{"compound": "Al4InP4Sb", "space_group": "#160", "method": "PET-OMAD-S (machine-learned potential)", "lowest optical phonon at the zone centre (negative if imaginary) [cm⁻¹]": 18.45}
{"compound": "SmSF", "space_group": "#166", "method": "DFT (PBEsol)", "net moment [μB per atom]": 1.67}
{"compound": "Pd7Mn3", "space_group": "#12", "system": "ISPIN = 1", "method": "DFT (LDA)", "remark": "doubtful: it includes the strain energy of another functional's geometry", "energy relative to the ferromagnetic start [meV per Mn atom]": 804.5}
{"compound": "Ga4As3Sb", "space_group": "#160", "method": "PET-MAD-S 1.6 (machine-learned potential)", "volume [Å³ per atom]": 24.3}
{"compound": "PtPdSi2", "space_group": "#26", "method": "SevenNet-l3i5 (machine-learned potential)", "energy of formation [eV per atom]": -0.61}
{"compound": "C10H10FeN4O10", "space_group": "P-1", "system": "at 4.5 GPa", "method": "rev-vdW-DF2+SOC", "net moment [μB per atom]": 0.11}
{"compound": "tetragonal Nb5Ge3", "system": "at 15 gigapascals", "method": "hybrid DFT (HSE06)", "volume [Å³ per atom]": 15.5}
{"compound": "PtIrFe6Ti8", "space_group": "#139", "method": "hybrid DFT (HSE06)", "density of states within about 0.4 eV of the Fermi level [states/eV per atom]": 0.382}